DFT results

We ran RPBE on rescaled r2SCAN geometries on the complex formed by two interstitial oxygen atoms in Mo (molybdenum) [Im-3m, #229] (108-site supercell, 3.87 Å apart, sharing 1 host neighbour, one O beside 4 Mo, one O beside 5 Mo) (remark: not checked against measurements; the interaction reaches far, so further shells and periodic images may matter) and found that its binding energy (positive for attraction) is 0.331 eV.

When the Si-Cl pair (Si on Ru's site and Cl off-centre on a vacant Ru site) in Ru [P63/mmc] (96-site supercell, 3.21 Å apart, on lattice sites 2.71 Å apart, sharing no host neighbours, Cl beside 4 Ru) is calculated with PBEsol on rescaled r2SCAN geometries (remark: the same calculation in r2SCAN missed its lab check on indium's pairs in Cu and Ag; may include binding to the vacancy beside Cl; the interaction reaches far, so further shells and periodic images may matter), the binding energy (positive for attraction) is 0.214 eV.